Calculated properties

gaseous MoCpCl(CO), name: carbonylchloro(cyclopentadienyl)molybdenum / r2SCAN-D4//ωB97X-D3(BJ) (remark: the singlet is spin-contaminated, so the true gap is probably about twice this) / E_el(S = 0) − E_el(S = 1) 0.22 eV
Ru(acac)3 adsorbed on Ru(0001) precovered with 1.3 acac per nm², 1.59 nm² cell, acac: acetylacetonate / r2SCAN+rVV10//rev-vdW-DF2 (remark: the same calculation in rev-vdW-DF2 missed its lab check on clean surfaces) / E_ads (negative if bound) -2.99 eV / adsorption energy penalty vs. the clean surface (positive = weaker binding) 0.81 eV